hexagonal CaNi3CuB (space group P6/mmm), substitutional Zn on the Cu site, 1 in 6 by r2SCAN → density of states within about 0.4 eV of the Fermi level 0.366 states/eV per atom
CuBiO2 (space group C2/m), (010) surface, 9.0 Å film by HISS → ionization potential 5.36 eV
L12-ordered Fe3Pt, substitutional Si on the Fe site, 1 in 24 by r2SCAN → density of states within about 0.4 eV of the Fermi level 0.777 states/eV per atom, spin polarisation near the Fermi level -68.70 %, largest spin moment on one atom 3.008 μB
cubic ordered PuSb0.75P0.25 (space group Pm-3m) by PET-OMat-S (machine-learned potential) → transverse speed of sound in a polycrystal 1.830 km/s, elastic Debye temperature 197.4 K
tetragonal Ca2Ru2O7 (space group I41/amd), substitutional Cl on the O site (next to 4 Ca), 1 in 28 by PBEsol → density of states within about 0.4 eV of the Fermi level 0.533 states/eV per atom
BeZn2SSe2 (space group Imm2), (100) surface, 3.8 Å film by HSE06 → mean distance to the nearest neighbour 2.199 Å, distance between the film's outermost nuclei 3.360 Å, shortest distance between two atoms 1.982 Å
tetragonal YRhAu2 (space group I4/mmm) by r2SCAN → lattice constant a 4.010 Å, lattice constant c 9.041 Å
monoclinic Sc4GeS2 (space group P21/m) by LDA → density of states within about 0.4 eV of the Fermi level 0.671 states/eV per atom
tetragonal MgZrPd2 (space group P4/mmm) by PET-OMAD-S (machine-learned potential) → bulk modulus 88 GPa
triclinic Lu4Zr3O12 (space group P-1), neutral O vacancy (site 6 of 6), 38-atom cell, from the pure elements by r2SCAN+D3(BJ)-ATM (remark: doubtful: it includes the strain energy of another functional's geometry) → defect formation energy 6.96 eV
Ba5Mg4Ga, (110) film, about 9 Å thick ({110} on the underlying cubic axes) by PBEsol → work function 2.62 eV
monoclinic Sn3Ge2Si (space group Cm), (010) slab, 6.4 Å film, hydrogen-capped by HSE06 → computed smallest direct gap 2.184 eV
tetragonal HfPd2Ag (space group P4/mmm) by PBEsol (remark: without LO-TO splitting) → top optical phonon 188 cm⁻¹
monoclinic InAl3As3Sb (space group Cm), (010) slab, 4.2 Å film by r2SCAN → surface energy 0.56 J/m²
tetragonal CoNbGe2 (space group P4/nmm), (100) slab, 5.5 Å film by LDA → density of states within about 0.2 eV of the Fermi level 0.769 states/eV per atom
monoclinic MgCd3S3Se (space group Cm), (010) slab, 8.3 Å film by PBEsol → surface energy 0.44 J/m²
TaNi2Te2 (space group Pnma), sheet, 1 layer by r2SCAN+rVV10 → density of states within about 0.2 eV of the Fermi level 0.471 states/eV per atom
Pb3SSe2 (space group P-1) by HSE06 → computed widest gap near the Fermi level 0.826 eV, computed gap between filled and empty levels 0.826 eV
BaCaAsF, slab cut parallel to the (101) plane, about 8 Å thick (on the ordered crystal's own axes), with Cd for the outermost Ca by PBEsol → ionization potential 4.08 eV
cubic IrPt3 (space group Pm-3m), (111) slab, 13.5 Å film by HSEsol → computed band gap 0.00 eV
tetragonal K2MnI5Cl (space group I4mm) by N12 (remark: doubtful: so small a gap may close between the k-points) → computed band gap 0.03 eV
tetragonal Sc4Li3AgSe8 (space group I-4) by r2SCAN → mean electron mass 0.77 electron masses
tetragonal VPt8 (space group I4/mmm), (110) slab, 17.6 Å film by WC → density of states within about 0.2 eV of the Fermi level 1.078 states/eV per atom
monoclinic CaAs2 (space group P21/m) by PBEsol → volume 22.1 Å³ per atom
orthorhombic FeRuAl6 (space group Pmn21) by HSE06 → volume 16.1 Å³ per atom
rhombohedral ScIn3GaN5 (space group R3m), neutral N vacancy (next to 3 In and 1 Sc), 30-atom cell by HSE06 → computed widest gap near the Fermi level 1.558 eV, computed gap between filled and empty levels 0.000 eV, largest spin moment on one atom 0.078 μB
orthorhombic CdHgZn2Te4 (space group Pmm2), substitutional Al on the Zn site, 1 in 8 by HSE06 (remark: doubtful: it includes the strain energy of another functional's geometry) → substitution energy 1.22 eV
trigonal Mo2Si (space group P-31m) by PBEsol → density of states within about 0.4 eV of the Fermi level 0.522 states/eV per atom
hexagonal V4AuAsN2 (space group P-6m2), (11-20) slab, 6.0 Å film by HSE06 → work function 4.25 eV
monoclinic NaFeSe2O8 (space group C2/m) by PBEsol+DMFT → largest lasting moment of a d shell in the paramagnet 4.704 μB, largest instantaneous moment of a d shell 4.732 μB
Y3Te2S2 (space group P-1), neutral Y vacancy (next to 4 S and 2 Te), 35-atom cell by LDA → density of states within about 0.4 eV of the Fermi level 0.180 states/eV per atom
Na2Ga2O2SSe (space group Pm), neutral S-on-Se antisite, 32-atom cell by PBEsol → computed widest gap near the Fermi level 2.402 eV, computed gap between filled and empty levels 2.402 eV